Formula; System; Theory; Remark; Result
polar orthorhombic Hf0.5Zr0.5O2(111) thin film (space group Pca2_1) with silver (111) top and bottom electrodes shorted together; 6 cation planes thick, ordered alloy, fcc Ag strained to fit the film, abrupt single-domain model, polarization counted from cubic fluorite, at the interface that the polarization points toward; r²SCAN+rVV10; "not checked against measurements; the electrode is strained by up to 6.6%; an electrode reconstructed"; "number of contacts per unit area between film O and electrode Ag atoms 2.2 per nm²; length of the shortest contact between oxygen in the film and silver in the electrode 2.30 Å; mean interfacial bond length between film O and electrode Ag 2.30 Å; number of contacts per unit area between film Zr and electrode Ag atoms 4.4 per nm²; length of the shortest contact between zirconium in the film and silver in the electrode 3.09 Å; mean interfacial bond length between film Zr and electrode Ag 3.46 Å"
shorted PbTiO3-based FeCAP (P4mm phase, (001) orientation) with Ag(001) electrodes; 17 cation planes thick, ending in TiO2, fcc Ag strained to fit the film, abrupt single-domain model, at the interface that the polarization points toward; r²SCAN+rVV10; "not checked against measurements; the electrode is strained by up to 5.0%"; "number of contacts per unit area between film O and electrode Ag atoms 13.3 per nm²; length of the shortest contact between oxygen in the film and silver in the electrode 2.52 Å; mean interfacial bond length between film O and electrode Ag 2.52 Å; number of contacts per unit area between film Ti and electrode Ag atoms 26.6 per nm²; length of the shortest contact between titanium in the film and silver in the electrode 3.20 Å; mean interfacial bond length between film Ti and electrode Ag 3.20 Å"